With r2SCAN, we obtain for Mo2 O5 Zr1 in No. 1 a ΔH_f of -2.48 eV atom⁻¹.

Calculations on Zr6AlGe in Cm with r2SCAN yield a ΔH_f of -0.42 eV atom⁻¹.

Calculations on Al1 N3 Ti2 in No. 71 with r2SCAN yield a ΔH_f of -1.68 eV atom⁻¹.

With r²SCAN+rVV10, we obtain for Ge1 S4 in No. 81 a ΔH_f of -0.11 eV atom⁻¹.

Calculations on Al1 Pt4 Sc1 in No. 123 with r2SCAN yield a ΔH_f of -1.15 eV atom⁻¹.

Calculations on Ca2 Fe1 La1 Mn1 Nb2 O12 Sr1 in No. 9 with r²SCANh yield a ΔH_f of -3.01 eV atom⁻¹.

With r²SCAN+rVV10, we obtain for La2 S6 Ti1 W1 in No. 2 a ΔH_f of -1.83 eV atom⁻¹.

With r2SCAN, we obtain for Co3 Ge3 Zr1 in No. 139 a ΔH_f of -0.25 eV atom⁻¹.